Computed values

- Zn3TeSe2 (P3m1, trigonal): the study of doping limits (r2SCAN, against HSE06's band edges) p-type doping limit relative to the valence band maximum -0.91 eV, n-type Fermi-level pinning position below the conduction band edge -0.17 eV
- alpha-PbO2-type SnO2: the study of doping limits (r2SCAN, against HSE06's band edges) p-type doping limit relative to the valence band maximum 0.98 eV, n-type Fermi-level pinning position below the conduction band edge -2.45 eV
- Na2ZnGeO4 (I-4, tetragonal): the study of doping limits (r2SCAN, against HSE06's band edges) p-type doping limit relative to the valence band maximum 1.47 eV, n-type Fermi-level pinning position below the conduction band edge -0.09 eV
- ordered LiCaSb0.5As0.5 (Pmc21, orthorhombic): the study of doping limits (r2SCAN+rVV10, against HSE06's band edges) p-type doping limit relative to the valence band maximum -0.78 eV, n-type Fermi-level pinning position below the conduction band edge -0.24 eV
- CaMgTeSe (P63mc): the study of doping limits (r2SCAN+rVV10, against HSE06's band edges) p-type doping limit relative to the valence band maximum -0.35 eV, n-type Fermi-level pinning position below the conduction band edge 0.34 eV, max(n-type doping limit below CBM, p-type doping limit above VBM) 0.34 eV
- SrSiAs2 (I-42d, tetragonal): the study of doping limits (r2SCAN, against HSE06's band edges) p-type doping limit relative to the valence band maximum -0.83 eV
- ordered Ge0.125Si0.875 (P63mc, hexagonal): the study of doping limits (r2SCAN, against HSE06's band edges) p-type doping limit relative to the valence band maximum -1.49 eV, n-type Fermi-level pinning position below the conduction band edge -1.22 eV
- Nd2SeS2 (Pnma, orthorhombic): the study of doping limits (r2SCAN, against HSE06's band edges) p-type doping limit relative to the valence band maximum -0.12 eV, n-type Fermi-level pinning position below the conduction band edge -1.50 eV
- Na3AsSe3 (P213, cubic): the study of doping limits (r2SCAN+rVV10, against HSE06's band edges) p-type doping limit relative to the valence band maximum 0.11 eV, n-type Fermi-level pinning position below the conduction band edge 0.81 eV, minimum of the electron and hole doping limits 0.11 eV
- Sr3(BO3)P (P63/mmc): the study of doping limits (r2SCAN+rVV10, against HSE06's band edges) p-type doping limit relative to the valence band maximum -0.01 eV
- ordered Mg0.5Zn0.5O (I41/amd, tetragonal): the study of doping limits (r2SCAN+rVV10, against HSE06's band edges) p-type doping limit relative to the valence band maximum -0.12 eV, n-type Fermi-level pinning position below the conduction band edge 0.49 eV
- Rb2CuTaTe4 (Fddd, orthorhombic): the study of doping limits (r2SCAN+rVV10, against HSE06's band edges) p-type doping limit relative to the valence band maximum -0.57 eV, n-type Fermi-level pinning position below the conduction band edge 0.14 eV, minimum of the electron and hole doping limits -0.57 eV
- B2AsP (Pmc21, orthorhombic): the study of doping limits (r2SCAN+rVV10, against HSE06's band edges) p-type doping limit relative to the valence band maximum -1.31 eV, n-type Fermi-level pinning position below the conduction band edge -0.34 eV
- Al2SiTe (I-42d): the study of doping limits (r2SCAN, against HSE06's band edges) p-type doping limit relative to the valence band maximum 0.49 eV, n-type Fermi-level pinning position below the conduction band edge 0.06 eV
- CaSb3S3Br5 (Pm, monoclinic): the study of doping limits (r2SCAN+rVV10, against HSE06's band edges) p-type doping limit relative to the valence band maximum 1.52 eV, n-type Fermi-level pinning position below the conduction band edge 0.73 eV, minimum of the electron and hole doping limits 0.73 eV
- Ga7Se10 (C2, monoclinic): the study of doping limits (r2SCAN+rVV10, against HSE06's band edges) p-type doping limit relative to the valence band maximum 0.44 eV, n-type Fermi-level pinning position below the conduction band edge 0.55 eV, minimum of the electron and hole doping limits 0.44 eV
- Cd3TeS2 (P3m1, trigonal): the study of doping limits (r2SCAN+rVV10, against HSE06's band edges) p-type doping limit relative to the valence band maximum -0.60 eV, n-type Fermi-level pinning position below the conduction band edge -0.63 eV
- CsAlTe2 (C2/c, monoclinic): the study of doping limits (r2SCAN, against HSE06's band edges) p-type doping limit relative to the valence band maximum -0.41 eV, n-type Fermi-level pinning position below the conduction band edge 0.43 eV
- TlBa2IrNb2O9 (R-3m, rhombohedral): the study of doping limits (r2SCAN, against HSE06's band edges) p-type doping limit relative to the valence band maximum 0.96 eV, n-type Fermi-level pinning position below the conduction band edge 1.83 eV
- SiTe2 (I-42d, tetragonal): the study of doping limits (r2SCAN+rVV10, against HSE06's band edges) p-type doping limit relative to the valence band maximum -0.50 eV
- Na3SeF (P4/mbm, tetragonal): the study of doping limits (r2SCAN, against HSE06's band edges) p-type doping limit relative to the valence band maximum -0.09 eV, n-type Fermi-level pinning position below the conduction band edge 0.12 eV, max(n-type doping limit below CBM, p-type doping limit above VBM) 0.12 eV
- Na2ScInS4 (R-3m): the study of doping limits (r2SCAN, against HSE06's band edges) p-type doping limit relative to the valence band maximum 0.35 eV, n-type Fermi-level pinning position below the conduction band edge 0.32 eV, max(n-type doping limit below CBM, p-type doping limit above VBM) 0.35 eV
- La15CuO24 (I4/m, tetragonal): the study of doping limits (r2SCAN, against HSE06's band edges) p-type doping limit relative to the valence band maximum 1.10 eV
- NaLiSc2Te4 (P-3m1): the study of doping limits (r2SCAN+rVV10, against HSE06's band edges) p-type doping limit relative to the valence band maximum -0.19 eV, n-type Fermi-level pinning position below the conduction band edge -0.37 eV
- LuCuO2 (P63/mmc, hexagonal): the study of doping limits (r2SCAN, against HSE06's band edges) p-type doping limit relative to the valence band maximum -0.22 eV
- Sc(SH)S (P3m1): the study of doping limits (r2SCAN+rVV10, against HSE06's band edges) p-type doping limit relative to the valence band maximum 0.88 eV, n-type Fermi-level pinning position below the conduction band edge 1.58 eV, minimum of the electron and hole doping limits 0.88 eV
- geikielite (MgTiO3) (R-3): the study of doping limits (r2SCAN, against HSE06's band edges) p-type doping limit relative to the valence band maximum 2.07 eV, n-type Fermi-level pinning position below the conduction band edge 0.32 eV
- LiCuP2N4 (I-4, tetragonal): the study of doping limits (r2SCAN, against HSE06's band edges) p-type doping limit relative to the valence band maximum -1.51 eV, n-type Fermi-level pinning position below the conduction band edge 2.23 eV
- GeSi6C7 (R3, rhombohedral): the study of doping limits (r2SCAN, against HSE06's band edges) p-type doping limit relative to the valence band maximum -0.43 eV, n-type Fermi-level pinning position below the conduction band edge -1.78 eV, max(n-type doping limit below CBM, p-type doping limit above VBM) -0.43 eV
- Li4CdGe2TeSe6 (Cc, monoclinic): the study of doping limits (r2SCAN+rVV10, against HSE06's band edges) p-type doping limit relative to the valence band maximum 0.97 eV, n-type Fermi-level pinning position below the conduction band edge 1.14 eV, minimum of the electron and hole doping limits 0.97 eV
- BaSrTa2O7 (Immm, orthorhombic): the study of doping limits (r2SCAN, against HSE06's band edges) p-type doping limit relative to the valence band maximum 1.18 eV, n-type Fermi-level pinning position below the conduction band edge -1.07 eV
- SrSn3O7 (P-1, triclinic): the study of doping limits (r2SCAN, against HSE06's band edges) p-type doping limit relative to the valence band maximum 1.64 eV, n-type Fermi-level pinning position below the conduction band edge -1.38 eV